DFT results

C [C2/m], uniaxial strain ε = +1% along [100]
functional: PBEsol
hole mass (harmonic mean over directions): 0.534 m_e
energy relative to the unstrained cell: 2.059 meV/atom
uniaxial stress, positive in tension: 11.12 GPa
observed: C (diamond, Fd-3m): hole mass = 1.1 m_e (single crystal, effective mass from Hall data, natural p-type, Hall measurements)

C4H8N10O8 [P-1], -0.8% biaxial strain in the (010) plane
functional: HSE06+D3(BJ)
remark: doubtful
hole mass (harmonic mean over directions): 5.857 m_e

Na2SnBrI3 [I4mm]
functional: vdW-DF-C09
hole mass (harmonic mean over directions): 0.135 m_e

ZnAg2SnS4 [I222]
functional: MGGAC
hole mass (harmonic mean over directions): 0.609 m_e

Li9BiSb2 [Immm], (001) in-plane biaxial strain of +1.5%, no out-of-plane cell relaxation
functional: r²SCAN
hole mass (harmonic mean over directions): 0.285 m_e
energy relative to the unstrained cell: 2.183 meV/atom
mean in-plane stress, positive in tension: 1.253 GPa

C2N2O6S2 [C2/c], under 6 GPa
functional: TASK
remark: doubtful
hole mass (harmonic mean over directions): 4.425 m_e

Al4B3N6P [R3m]
functional: N12
remark: doubtful: the gap is so narrow that the bands may be inverted
hole mass (harmonic mean over directions): 0.389 m_e

CaIn2I4 [C2/m]
functional: EV93
remark: doubtful
hole mass (harmonic mean over directions): 1.807 m_e